Relaxed structures from a DFT study of the Zn vacancy at the threading screw (c-type) dislocation in ZnO (P63mc)

They can include metastable forms and reference structures, such as a clean host or a free molecule. Learned potentials proposed many of the starting structures, and made any amorphous part.

The defect in the dipole's cell (O336Zn335, charge -2), relaxed in r2SCAN:
671
Lattice="17.7143 -19.567 2.6031 20.9673 19.567 -2.603 0 0 10.4225" pbc="T T T"
O 27.649 12.12 -1.467
O 18.048 12.107 -1.403
O 16.468 14.872 -1.419
O 21.228 12.133 -1.256
O 24.441 12.134 -1.279
O 19.617 14.966 -1.164
Zn 14.755 10.253 -1.068
O 22.835 14.955 -1.088
Zn 27.7 10.23 -0.896
Zn 16.373 13.01 -0.875
Zn 26.08 7.438 -0.768
Zn 16.392 7.488 -0.844
Zn 17.998 10.251 -0.788
O 21.222 17.77 -0.833
Zn 19.607 7.447 -0.657
Zn 24.459 10.249 -0.701
Zn 21.22 10.256 -0.666
Zn 26.085 13.038 -0.683
Zn 17.989 4.657 -0.565
Zn 22.847 7.447 -0.633
Zn 19.592 13.071 -0.647
Zn 22.834 13.051 -0.582
Zn 17.945 15.877 -0.576
Zn 24.485 4.638 -0.539
Zn 21.232 4.657 -0.472
Zn 21.2 15.848 -0.4
Zn 19.628 1.881 -0.223
Zn 22.874 1.872 -0.229
O 5.121 4.65 -0.089
O 32.322 1.884 0.026
Zn 1.856 0.897 0.109
Zn 5.101 0.886 0.119
Zn 37.279 0.887 0.134
O 8.296 4.771 0.108
Zn 14.604 -0.89 0.21
Zn 8.303 0.843 0.219
Zn 33.947 0.866 0.203
O 9.76 2.123 0.202
O 34.035 4.662 0.233
O 9.988 7.456 0.432
Zn 16.354 -3.666 0.54
Zn 26.091 -3.659 0.506
Zn 6.718 3.664 0.524
O 31.016 -4.665 0.622
O 11.458 -4.648 0.647
O 11.641 4.644 0.626
O 11.596 10.255 0.56
Zn 30.925 -1.409 0.7
O 30.81 4.64 0.69
Zn 11.532 1.542 0.783
O 13.211 7.464 0.798
Zn 27.633 -6.539 0.914
Zn 29.214 -3.867 0.892
Zn 13.136 -3.594 0.885
Zn 32.486 3.564 0.931
Zn 8.276 6.582 0.873
O 29.239 7.442 0.923
O 14.811 10.273 0.914
Zn 9.821 3.924 0.95
O 8.281 -4.618 1.119
O 32.87 -1.985 1.052
O 13.438 1.993 1.11
O 16.424 7.471 1.135
O 27.632 10.242 1.083
O 16.401 13.116 1.101
O 9.957 -1.719 1.23
O 29.284 1.71 1.216
O 27.609 4.621 1.155
O 14.83 4.696 1.158
Zn 11.536 6.531 1.234
O 26.025 7.442 1.21
O 18.018 10.288 1.19
Zn 11.567 -6.508 1.268
Zn 30.881 -6.497 1.294
Zn 30.916 6.465 1.35
O 19.609 7.444 1.322
O 22.821 7.449 1.348
O 21.217 10.277 1.313
O 24.427 10.274 1.279
O 19.612 13.114 1.333
O 26.038 13.088 1.299
Zn 9.952 -9.34 1.401
O 5.096 -4.617 1.428
O 17.99 4.612 1.416
O 24.431 4.621 1.445
Zn 13.139 9.349 1.386
O 22.822 13.091 1.397
O 17.986 15.942 1.407
Zn 9.973 -3.698 1.538
Zn 29.314 3.677 1.534
O 21.21 4.621 1.51
Zn 14.737 12.155 1.533
Zn 8.349 -6.522 1.639
O 6.707 -1.815 1.607
O 26.035 1.817 1.594
Zn 29.302 9.295 1.553
O 21.207 15.9 1.58
Zn 32.487 -3.763 1.651
O 35.716 -1.755 1.678
O 16.352 1.769 1.685
Zn 13.145 3.83 1.679
Zn 27.694 6.496 1.716
Zn 14.753 6.593 1.669
Zn 16.365 9.36 1.709
O 3.49 -1.809 1.76
O 19.589 1.806 1.759
O 22.828 1.81 1.754
Zn 26.061 9.305 1.819
Zn 27.662 12.073 1.772
Zn 17.958 12.163 1.833
Zn 16.288 14.994 1.776
Zn 17.972 6.525 1.917
Zn 19.589 9.334 1.9
Zn 22.827 9.328 1.941
Zn 6.752 -3.749 2.03
Zn 16.336 3.725 2.014
Zn 21.214 6.527 2.02
Zn 24.455 6.518 1.959
Zn 21.192 12.139 1.974
Zn 24.441 12.124 1.952
O 17.93 -0.994 2.101
O 21.205 -0.983 2.077
O 24.47 -0.987 2.084
O 27.699 -1.041 2.128
O 1.866 0.985 2.094
O 5.128 0.982 2.108
O 37.276 1.005 2.121
Zn 26.096 3.732 2.05
Zn 22.807 14.919 2.141
Zn 19.538 14.955 2.071
Zn 3.492 -3.735 2.191
O 14.566 -1.05 2.246
Zn 27.617 0.902 2.224
O 8.351 1.008 2.221
Zn 19.588 3.734 2.19
Zn 22.841 3.732 2.194
Zn 33.957 -0.952 2.305
Zn 8.252 -0.929 2.308
Zn 11.053 -0.644 2.292
Zn 30.419 0.646 2.266
Zn 14.636 0.957 2.31
O 33.91 1.067 2.255
O 19.581 -3.755 2.375
O 22.838 -3.754 2.376
Zn 21.162 17.702 2.399
O 16.319 -14.914 2.544
O 19.583 -14.916 2.456
O 16.326 -3.755 2.52
O 26.092 -3.762 2.498
Zn 5.109 -0.96 2.465
Zn 1.863 -0.948 2.504
Zn 37.291 -0.939 2.488
Zn 17.967 0.946 2.471
Zn 21.22 0.948 2.49
Zn 24.471 0.953 2.453
O 6.748 3.754 2.515
O 17.96 -12.132 2.649
O 21.206 -12.121 2.618
O 17.966 -6.53 2.626
O 21.206 -6.528 2.561
O 24.457 -6.536 2.644
O 30.908 -1.134 2.64
O 24.421 -12.08 2.736
O 19.586 -9.326 2.655
O 22.818 -9.308 2.681
O 11.539 1.118 2.727
O 14.716 -12.115 2.835
O 16.351 -9.34 2.776
O 14.727 -6.574 2.839
O 29.3 -3.882 2.848
Zn 19.582 -1.83 2.807
Zn 22.847 -1.825 2.806
Zn 3.485 1.826 2.824
O 26.071 -9.336 2.861
O 27.681 -6.568 2.891
O 13.082 -3.799 2.875
Zn 16.302 -1.809 2.872
Zn 26.084 -1.817 2.903
Zn 6.708 1.824 2.939
Zn 35.62 1.798 2.892
O 9.946 3.848 2.903
O 32.415 3.768 2.925
O 8.347 6.566 2.85
Zn 17.956 -15.89 3.025
Zn 21.196 -15.892 3.012
O 13.101 -9.322 3.04
O 9.991 9.317 3.022
O 11.469 -12.118 3.14
Zn 17.983 -4.623 3.136
Zn 21.215 -4.62 3.065
Zn 24.45 -4.618 3.128
Zn 29.186 -1.929 3.142
Zn 5.093 4.634 3.132
Zn 14.721 -15.913 3.184
Zn 19.589 -13.089 3.201
Zn 22.806 -13.084 3.248
Zn 19.602 -7.443 3.241
Zn 9.812 1.92 3.247
O 11.599 6.493 3.217
Zn 16.359 -13.098 3.303
Zn 17.992 -10.281 3.319
Zn 21.204 -10.262 3.279
Zn 22.817 -7.422 3.259
O 11.492 -6.511 3.25
O 30.932 -6.504 3.275
Zn 14.781 -4.678 3.34
O 30.845 6.494 3.333
Zn 24.403 -10.226 3.395
O 9.882 -9.315 3.381
Zn 16.396 -7.467 3.371
Zn 26.021 -7.447 3.433
Zn 27.613 -4.659 3.409
Zn 13.196 -1.937 3.436
Zn 34.105 4.631 3.409
Zn 8.249 4.685 3.414
O 13.207 9.29 3.366
Zn 14.767 -10.271 3.507
O 9.768 -3.84 3.509
Zn 32.507 1.884 3.475
O 29.128 3.811 3.512
O 29.245 9.305 3.534
O 14.823 12.103 3.508
Zn 13.14 -13.091 3.551
Zn 27.644 -10.231 3.645
O 8.251 -6.551 3.62
O 32.48 -3.573 3.626
O 13.139 3.586 3.648
O 14.787 6.458 3.644
Zn 9.925 7.456 3.65
Zn 13.168 -7.461 3.669
Zn 29.255 -7.416 3.731
O 27.609 6.532 3.697
O 16.411 9.286 3.686
O 16.429 14.939 3.744
Zn 11.55 -10.282 3.813
Zn 11.546 -4.63 3.844
O 26.019 9.319 3.798
Zn 11.545 10.274 3.795
O 18.02 12.118 3.808
O 27.628 12.104 3.751
Zn 30.821 -4.61 3.875
Zn 11.473 4.644 3.88
Zn 30.897 4.586 3.909
O 18 6.466 3.895
O 24.418 6.481 3.94
O 19.616 9.296 3.878
O 22.821 9.31 3.92
O 24.431 12.145 3.932
Zn 9.949 -7.468 4.036
O 6.677 -3.653 4.021
O 11.347 -1.381 4.001
O 30.678 1.249 4.041
O 16.37 3.646 3.993
O 26.023 3.65 4.036
O 21.212 6.485 3.998
Zn 13.123 7.449 4.045
O 21.216 12.136 3.955
Zn 29.31 7.422 4.141
Zn 14.75 10.258 4.145
O 19.591 14.97 4.053
O 22.824 14.963 4.123
O 3.46 -3.676 4.171
O 27.501 0.771 4.203
O 19.59 3.677 4.169
O 22.807 3.677 4.173
O 8.176 -0.799 4.289
O 33.984 -0.799 4.285
O 14.616 0.839 4.31
Zn 27.687 10.216 4.325
Zn 16.353 13.078 4.308
Zn 8.269 -4.77 4.399
Zn 9.555 -2.148 4.382
Zn 32.133 -1.715 4.45
O 5.053 -0.882 4.446
O 17.937 0.889 4.448
O 24.396 0.877 4.43
Zn 12.781 1.728 4.367
Zn 28.937 2.087 4.352
Zn 14.689 4.616 4.351
Zn 27.652 4.715 4.444
Zn 16.35 7.442 4.363
Zn 26.053 7.46 4.447
Zn 17.974 10.255 4.414
O 21.185 17.775 4.38
O 1.841 -0.891 4.484
O 37.276 -0.879 4.464
O 21.184 0.892 4.468
Zn 19.584 7.447 4.55
Zn 21.205 10.258 4.544
Zn 24.444 10.261 4.511
Zn 26.075 13.049 4.529
Zn 17.942 4.644 4.649
Zn 22.83 7.451 4.58
Zn 19.575 13.071 4.56
Zn 22.821 13.058 4.629
Zn 17.914 15.881 4.645
Zn 5.091 -4.658 4.653
Zn 24.453 4.645 4.672
Zn 21.204 4.658 4.74
O 19.601 -1.875 4.79
O 22.863 -1.876 4.789
O 3.52 1.875 4.806
Zn 16.248 1.857 4.815
Zn 21.184 15.851 4.806
Zn 6.665 -1.878 4.929
O 16.355 -1.877 4.862
O 26.151 -1.867 4.886
Zn 35.556 -1.829 4.852
O 6.812 1.861 4.923
Zn 26.046 1.851 4.917
O 35.697 1.893 4.88
O 17.959 -15.804 5.006
O 21.213 -15.815 4.994
O 21.231 -4.646 5.046
Zn 3.45 -1.881 4.999
Zn 19.562 1.876 4.979
Zn 22.814 1.876 4.987
O 17.973 -4.649 5.117
O 24.502 -4.644 5.112
O 29.437 -1.92 5.059
O 5.15 4.646 5.116
O 14.701 -15.806 5.164
O 19.6 -13.034 5.18
O 22.837 -13.027 5.23
O 19.604 -7.441 5.221
O 22.854 -7.426 5.239
O 10.134 1.884 5.178
O 16.347 -13.035 5.283
O 17.99 -10.257 5.298
O 21.224 -10.233 5.259
O 16.386 -7.488 5.349
O 14.795 -4.774 5.321
Zn 17.991 -0.89 5.322
Zn 21.24 -0.9 5.305
Zn 24.505 -0.894 5.317
Zn 1.877 0.9 5.323
Zn 5.14 0.89 5.337
Zn 37.312 0.894 5.345
Zn 17.939 -17.735 5.432
O 24.459 -10.219 5.373
O 26.101 -7.445 5.411
O 27.764 -4.654 5.379
O 13.328 -2.126 5.412
Zn 27.851 -0.873 5.37
Zn 14.786 -0.847 5.426
Zn 8.483 0.885 5.426
Zn 34.117 0.855 5.447
O 32.602 2.056 5.433
O 8.403 4.655 5.384
O 34.092 4.734 5.39
O 13.105 -13.016 5.528
O 14.733 -10.239 5.487
Zn 19.615 -3.677 5.608
Zn 22.862 -3.677 5.607
O 10.002 7.451 5.63
Zn 19.583 -14.942 5.687
O 13.103 -7.46 5.654
O 29.342 -7.461 5.712
Zn 16.374 -3.666 5.732
Zn 26.11 -3.65 5.736
Zn 16.346 -14.955 5.78
O 11.494 -10.262 5.795
Zn 21.224 -6.473 5.795
O 30.982 -4.662 5.845
O 11.448 -4.645 5.843
Zn 6.737 3.664 5.755
O 11.599 10.259 5.775
Zn 17.987 -12.143 5.882
Zn 21.203 -12.115 5.85
Zn 19.604 -9.3 5.886
Zn 22.818 -9.275 5.918
Zn 18.002 -6.483 5.853
Zn 24.46 -6.46 5.882
O 11.629 4.644 5.853
O 30.778 4.635 5.897
Zn 24.4 -12.087 5.984
Zn 16.4 -9.344 6.01
O 9.879 -7.464 6.02
Zn 11.554 -1.546 5.994
O 13.199 7.447 6.022
Zn 14.77 -12.135 6.057
Zn 26.048 -9.287 6.095
Zn 14.815 -6.584 6.089
Zn 27.683 -6.463 6.116
Zn 29.334 -3.546 6.078
Zn 30.866 1.262 6.103
Zn 9.953 3.591 6.094
Zn 8.331 6.503 6.069
O 29.233 7.471 6.122
O 14.808 10.26 6.124
Zn 13.269 -3.926 6.162
Zn 32.564 3.805 6.234
Zn 13.162 -9.34 6.269
O 9.647 -1.995 6.325
O 28.908 1.959 6.267
O 14.807 4.614 6.324
O 16.407 7.442 6.34
O 27.647 10.283 6.304
O 16.445 13.046 6.289
Zn 11.552 -12.154 6.382
O 8.255 -4.695 6.376
O 32.459 -1.75 6.389
O 13.131 1.714 6.438
O 27.619 4.683 6.413
O 26.02 7.472 6.424
O 18.025 10.25 6.392
Zn 11.555 -6.531 6.453
Zn 30.865 -6.473 6.525
Zn 11.522 6.505 6.47
Zn 30.896 6.479 6.548
O 19.615 7.434 6.53
O 21.226 10.269 6.524
O 24.432 10.284 6.49
O 19.631 13.094 6.542
O 26.057 13.103 6.509
Zn 9.952 -9.347 6.61
O 5.088 -4.605 6.634
O 17.991 4.616 6.633
O 22.828 7.445 6.56
Zn 13.139 9.335 6.595
O 22.839 13.09 6.608
O 18.038 15.928 6.635
Zn 32.445 -3.629 6.74
Zn 13.114 3.695 6.743
O 21.22 4.617 6.721
O 24.44 4.616 6.651
Zn 14.75 12.148 6.723
O 35.639 -1.764 6.838
O 16.38 1.812 6.813
Zn 14.739 6.519 6.841
Zn 29.31 9.317 6.769
O 21.247 15.895 6.785
Zn 8.335 -6.591 6.888
Zn 9.942 -3.831 6.894
O 6.727 -1.769 6.903
O 26.054 1.769 6.889
Zn 29.314 3.719 6.938
Zn 16.361 9.334 6.909
O 3.48 -1.8 6.981
O 19.597 1.809 6.962
O 22.833 1.803 6.969
Zn 27.69 6.554 6.953
Zn 26.073 9.337 7.034
Zn 17.994 12.113 7.041
Zn 16.405 14.874 7.03
Zn 17.971 6.529 7.125
Zn 19.602 9.319 7.111
Zn 6.746 -3.726 7.231
Zn 16.335 3.746 7.235
Zn 26.113 3.708 7.238
Zn 21.221 6.523 7.229
Zn 24.464 6.514 7.171
Zn 22.84 9.326 7.151
Zn 21.216 12.129 7.186
Zn 24.465 12.134 7.163
O 17.969 -0.985 7.311
O 21.24 -0.986 7.29
O 24.528 -1.007 7.302
O 1.882 0.985 7.305
O 5.157 0.993 7.321
O 37.298 0.999 7.329
Zn 19.594 14.932 7.277
O 17.974 -17.684 7.413
Zn 3.484 -3.729 7.407
O 14.743 -1.012 7.428
O 27.917 -1.043 7.398
Zn 33.889 -0.912 7.423
O 34.063 1.046 7.434
Zn 19.595 3.736 7.394
Zn 22.854 3.727 7.408
Zn 22.845 14.917 7.352
Zn 8.446 -0.961 7.525
Zn 12.03 0.643 7.499
Zn 14.833 0.926 7.514
Zn 27.809 0.943 7.514
O 8.52 1.046 7.46
O 19.604 -3.753 7.59
O 22.865 -3.761 7.587
Zn 21.233 17.695 7.604
O 19.599 -14.916 7.667
O 16.348 -3.756 7.723
O 26.133 -3.754 7.714
Zn 1.837 -0.948 7.712
Zn 5.107 -0.948 7.689
Zn 37.219 -0.948 7.68
Zn 21.223 0.946 7.701
Zn 24.473 0.933 7.675
Zn 17.978 0.957 7.667
O 6.763 3.752 7.734
O 16.335 -14.913 7.761
O 21.224 -12.125 7.831
O 17.979 -6.535 7.835
O 21.222 -6.533 7.774
O 17.973 -12.131 7.862
O 19.598 -9.329 7.867
O 22.839 -9.319 7.896
O 24.474 -6.527 7.86
O 11.553 -1.122 7.937
O 14.737 -12.092 8.037
O 24.465 -12.116 7.96
O 16.363 -9.334 7.989
Zn 19.617 -1.826 8.022
Zn 22.891 -1.832 8.013
O 30.753 1.329 7.993
Zn 3.505 1.829 8.031
O 8.362 6.57 8.045
O 26.086 -9.322 8.072
O 14.747 -6.566 8.067
O 27.72 -6.523 8.09
O 13.146 -3.85 8.114
O 29.411 -3.69 8.056
Zn 16.386 -1.825 8.144
Zn 26.217 -1.798 8.05
Zn 6.785 1.806 8.088
O 10.006 3.794 8.084
Zn 17.971 -15.889 8.239
Zn 21.215 -15.888 8.222
O 13.104 -9.316 8.25
Zn 35.677 1.8 8.174
O 32.495 3.825 8.179
O 9.987 9.314 8.233
Zn 18.007 -4.629 8.337
Zn 21.241 -4.623 8.276
Zn 24.492 -4.605 8.348
Zn 14.727 -15.914 8.386
Zn 19.601 -13.089 8.413
O 11.473 -12.112 8.365
O 11.493 -6.494 8.437
Zn 5.108 4.623 8.353
Zn 16.367 -13.094 8.511
Zn 22.824 -13.088 8.463
Zn 18.002 -10.282 8.534
Zn 21.218 -10.264 8.49
Zn 19.615 -7.446 8.451
Zn 22.84 -7.427 8.468
O 30.933 -6.488 8.507
Zn 27.738 -4.58 8.546
Zn 13.28 -1.921 8.456
Zn 29.565 -1.722 8.482
Zn 32.516 1.791 8.485
O 11.597 6.504 8.452
O 30.843 6.486 8.529
Zn 24.433 -10.246 8.598
O 9.887 -9.29 8.592
Zn 16.416 -7.468 8.596
Zn 26.063 -7.419 8.627
Zn 14.845 -4.683 8.626
Zn 9.888 1.933 8.648
Zn 8.308 4.675 8.55
O 13.208 9.303 8.575
Zn 14.776 -10.255 8.722
O 32.655 -3.772 8.727
O 13.318 3.834 8.714
Zn 34.17 4.64 8.678
O 29.25 9.295 8.748
O 14.837 12.094 8.704
Zn 13.171 -13.046 8.776
O 14.838 6.544 8.823
Zn 27.649 -10.241 8.853
Zn 13.169 -7.453 8.871
Zn 29.26 -7.411 8.948
O 8.305 -6.46 8.863
O 9.951 -3.588 8.864
O 29.239 3.634 8.908
O 27.637 6.488 8.929
Zn 9.922 7.455 8.871
O 16.431 9.316 8.889
Zn 11.55 -10.269 9.029
Zn 30.895 -4.568 9.048
O 26.037 9.306 9.011
Zn 11.541 10.267 9.003
Zn 11.619 -4.644 9.096
Zn 11.54 4.625 9.05
Zn 30.956 4.578 9.13
O 18.018 6.476 9.107
O 19.633 9.292 9.09
O 22.832 9.306 9.131
O 6.72 -3.648 9.21
O 11.738 1.376 9.21
O 16.407 3.649 9.226
O 26.036 3.652 9.219
O 21.228 6.483 9.209
O 24.432 6.476 9.15
Zn 13.138 7.459 9.237
Zn 9.97 -7.447 9.268
O 31.164 -1.022 9.255
O 3.499 -3.676 9.386
O 34.289 -0.737 9.435
O 19.62 3.676 9.375
O 22.832 3.676 9.386
Zn 29.324 7.411 9.367
Zn 32.796 -1.986 9.479
O 8.473 -0.842 9.526
O 14.907 0.794 9.495
O 27.766 0.826 9.511
Zn 29.655 1.678 9.548
Zn 6.739 -7.437 9.581
Zn 8.4 -4.616 9.568
Zn 10.309 -1.731 9.58
O 18.028 0.879 9.648
Zn 13.529 2.143 9.588
Zn 27.717 4.621 9.601
Zn 14.815 4.765 9.604
O 1.903 -0.892 9.691
O 5.151 -0.891 9.666
O 37.375 -0.87 9.657
O 21.236 0.891 9.68
O 24.471 0.882 9.651
Zn 5.144 -4.641 9.866
Zn 6.839 -1.859 10.031
O 19.57 -1.874 10.004
O 22.832 -1.88 9.995
O 26.071 -1.895 10.035
Zn 26.175 1.848 10.02
O 3.493 1.875 10.013
O 16.276 -1.864 10.129
Zn 35.709 -1.844 10.12
O 6.736 1.874 10.078
Zn 16.417 1.874 10.133
O 17.975 -15.809 10.219
O 21.224 -15.812 10.202
Zn 3.522 -1.875 10.198
O 35.636 1.878 10.159
O 24.472 -4.653 10.329
O 17.943 -4.643 10.32
O 21.21 -4.647 10.256
O 14.729 -15.81 10.37
O 19.597 -13.03 10.392
O 22.835 -13.038 10.442
O 19.586 -7.437 10.432
O 22.836 -7.433 10.447
O 12.954 -1.889 10.386
O 16.352 -13.026 10.491
O 17.975 -10.239 10.512
O 21.214 -10.235 10.47
O 27.664 -4.767 10.523
O 29.168 -2.138 10.497
Zn 17.949 -0.893 10.539
Zn 21.215 -0.902 10.514
Zn 24.47 -0.898 10.516
Zn 27.709 -0.907 10.535
Zn 17.954 -17.742 10.647
O 24.444 -10.236 10.575
O 26.064 -7.484 10.607
O 16.345 -7.443 10.572
O 14.687 -4.656 10.597
O 14.731 -10.227 10.7
O 13.128 -13.011 10.752
Zn 19.594 -3.679 10.817
Zn 22.842 -3.678 10.816
Zn 19.595 -14.94 10.897
O 13.088 -7.452 10.852
O 29.334 -7.462 10.932
Zn 16.367 -14.946 10.982
O 11.494 -10.26 11.007
Zn 21.212 -6.474 11.004
Zn 17.989 -12.129 11.092
Zn 21.206 -12.118 11.061
Zn 19.599 -9.296 11.098
Zn 22.813 -9.282 11.124
Zn 17.987 -6.475 11.07
Zn 24.445 -6.472 11.083
Zn 24.407 -12.105 11.18
Zn 16.387 -9.308 11.221
O 9.89 -7.453 11.245
Zn 14.785 -12.117 11.278
Zn 26.029 -9.316 11.302
Zn 14.76 -6.503 11.285
Zn 13.158 -9.325 11.48
Zn 11.552 -12.158 11.579
O 17.95 -17.687 12.629
